HSE06 + SOC run on Ag2GaAlSe4 (I-4), holes finished: Seebeck coefficient at 300 K and a carrier concentration of 1e+18 cm⁻³ = 470 uV/K, Seebeck coefficient at 300 K and a carrier concentration of 1e+19 cm⁻³ = 282 uV/K, Seebeck coefficient at 300 K and a carrier concentration of 1e+20 cm⁻³ = 142 uV/K, Seebeck coefficient at 300 K and a carrier concentration of 1e+21 cm⁻³ = 74 uV/K
r²SCAN run on 3R-MoSeS (R3m) finished: temperature coefficient of the conduction band edge at 300 K (fixed lattice) = -0.18 meV/K, fixed-lattice zero-point renormalisation of the conduction band edge = -32 meV, phonon-induced CBM shift at T = 300 K in a fixed cell = -66 meV
r²SCAN run on orthorhombic AlSiP3 (Pnma) finished: peak center of the strongest Raman line = 342 cm⁻¹, area percentage of the strongest Raman peak = 18, Raman efficiency dS/dΩ of the most intense line = 1500 ×10⁻⁹ per cm per sr, sum of the scattering efficiencies of all Raman lines = 8500 ×10⁻⁹ per cm per sr, directionally averaged high-frequency permittivity = 11.96
r²SCAN run on rhombohedral ZnPdO3 (R-3), T/K = 600 finished: 50% quantile of the κ_L-weighted phonon frequency distribution for a 100 nm grain size = 83 cm⁻¹, 90% quantile of the κ_L-weighted phonon frequency distribution for a 100 nm grain size = 210 cm⁻¹
r²SCAN run on trigonal lutetium oxysulphide (P-3m1) finished: average on-site harmonic force constant for lutetium = 225 N/m, average on-site harmonic force constant for oxygen = 188 N/m, average on-site harmonic force constant for sulfur = 125 N/m
PBEsol + SOC run on rhombohedral WMo3 (R-3m) finished: resistivity ρ at 300 K = 5.7 μΩ-cm
r²SCAN run on monoclinic CaLaAl3O7 (P21) finished: atomic volume = 13.1 Å³ per atom
r²SCAN run on cubic Co3Ge7 (Im-3m) finished: dimensionless electron–phonon coupling (EPC) strength λ = 0.11, relative contribution of the three lowest phonon branches to λ = 8 %, superconducting T_c = 0.00 K, anisotropic T_c = 0.00 K, electronic specific heat coefficient γ including electron-phonon enhancement = 3.4 mJ/(K² mol of formula units), spin-summed density of states at the Fermi energy = 0.13 per eV per atom
r2SCAN+rVV10 run on orthorhombic MgBeTe2 (Pmn21) finished: computed E_g^dir (with SOC) = 2.13 eV
r²SCAN run on tetragonal silver gallium germanium sulfide (I-4) finished: phonon free energy at 50 K = 39 meV atom⁻¹, phonon free energy at 100 K = 35 meV atom⁻¹, phonon free energy at 200 K = 16 meV atom⁻¹, phonon free energy at 298 K = -11 meV atom⁻¹, phonon free energy at 600 K = -138 meV atom⁻¹, phonon free energy at 1000 K = -365 meV atom⁻¹
r2SCAN+U run on Co2Mn3O8 (Pmn21), at 600 K finished: median speed of the phonons responsible for heat conduction along the easiest heat-flow direction = 3.4 km/s, median τ_ph (heat carriers, highest-κ direction) = 6.9 ps
r²SCAN run on SrNiSn3 (I4mm) finished: ω_max = 222 cm⁻¹, phonon band center = 118 cm⁻¹, Debye temperature Θ_D based on the mean phonon frequency ⟨ω⟩ = 226 K, width of the largest phonon bandgap = 11 cm⁻¹, zero-point energy correction = 21.9 meV atom⁻¹, isochoric specific heat capacity (298 K) = 0.241 J g⁻¹ K⁻¹
r²SCAN run on tetragonal Pt2SeS (P-4m2) finished: high-frequency dielectric constant = 13.5, lattice contribution to the static dielectric constant = 1.34, refractive index (RI) = 3.68, birefringence δ = 0.825, electronic zero-frequency reflectivity R(0) = 0.328, electronic contribution to the polarizability = 15.5 Å³ per formula unit
r2SCAN + SOC run on trigonal MgGeSe2 (P-3m1), free carriers (electrons) finished: Seebeck coefficient at 600 K and a carrier concentration of 1e+18 cm⁻³ = -490 uV/K, Seebeck coefficient at 600 K and a carrier concentration of 1e+19 cm⁻³ = -313 uV/K, Seebeck coefficient at 600 K and a carrier concentration of 1e+20 cm⁻³ = -193 uV/K, Seebeck coefficient at 600 K and a carrier concentration of 1e+21 cm⁻³ = -94 uV/K
r2SCAN+rVV10 run on orthorhombic Ba2MnS3 (Pnma) finished: ω_max = 322 cm⁻¹, phonon band center = 162 cm⁻¹, Debye temperature Θ_D based on the mean phonon frequency ⟨ω⟩ = 310 K, width of the largest phonon bandgap = 10 cm⁻¹, zero-point energy correction = 30.1 meV atom⁻¹, isochoric specific heat capacity (298 K) = 0.331 J g⁻¹ K⁻¹
r2SCAN+rVV10 and r2SCAN run on orthorhombic MgHg2Se2S (Cmc21) finished: centre of the most intense infrared absorption band = 333 cm⁻¹, intensity of the strongest infrared line = 291 km/mol, sum of infrared (IR) band intensities = 1694 km/mol, ω_LO,max = 377 cm⁻¹
r²SCAN run on tetragonal BaSc2Sb2O (P4/mmm) finished: resistivity ρ at 300 K = 57.0 μΩ-cm
HSE06 + SOC run on triclinic Te3SeO8 (P-1), hole carriers finished: Seebeck coefficient at 900 K and a carrier concentration of 1e+18 cm⁻³ = 756 uV/K, Seebeck coefficient at 900 K and a carrier concentration of 1e+19 cm⁻³ = 558 uV/K, Seebeck coefficient at 900 K and a carrier concentration of 1e+20 cm⁻³ = 359 uV/K, Seebeck coefficient at 900 K and a carrier concentration of 1e+21 cm⁻³ = 163 uV/K
HSE06 + SOC run on WAl5 (P6322), holes finished: Seebeck coefficient at 600 K and a carrier concentration of 1e+18 cm⁻³ = 0 uV/K, Seebeck coefficient at 600 K and a carrier concentration of 1e+19 cm⁻³ = 0 uV/K, Seebeck coefficient at 600 K and a carrier concentration of 1e+20 cm⁻³ = 0 uV/K, Seebeck coefficient at 600 K and a carrier concentration of 1e+21 cm⁻³ = 0 uV/K
r²SCAN run on monoclinic Mn3As2 (C2/m) finished: net magnetization = 0.00 μB per atom
r2SCAN+U run on trigonal MnInMoF6 (P-31c) finished: √⟨u_c²⟩ of Mn at 298 K = 0.196 angstrom, r.m.s. amplitude of thermal vibration of Mn transverse to the c-axis at T = 298 K = 0.127 angstrom, √⟨u_c²⟩ of In at 298 K = 0.181 angstrom, r.m.s. amplitude of thermal vibration of In transverse to the c-axis at T = 298 K = 0.180 angstrom, √⟨u_c²⟩ of Mo at 298 K = 0.170 angstrom, r.m.s. amplitude of thermal vibration of Mo transverse to the c-axis at T = 298 K = 0.122 angstrom
HSE06 + SOC run on 2H-stannic sulfide, hole carriers finished: Seebeck coefficient at 600 K and a carrier concentration of 1e+18 cm⁻³ = 812 uV/K, Seebeck coefficient at 600 K and a carrier concentration of 1e+19 cm⁻³ = 614 uV/K, Seebeck coefficient at 600 K and a carrier concentration of 1e+20 cm⁻³ = 416 uV/K, Seebeck coefficient at 600 K and a carrier concentration of 1e+21 cm⁻³ = 226 uV/K
HSE run on zircon-type scandium orthovanadate finished: high-frequency dielectric constant = 4.31, refractive index (RI) = 2.08, birefringence δ = 0.171, electronic zero-frequency reflectivity R(0) = 0.122, electronic contribution to the polarizability = 8.80 Å³ per formula unit
r²SCAN run on cubic Ca3Ni4Si4 (I-43m) finished: resistivity ρ at 300 K = 37.0 μΩ-cm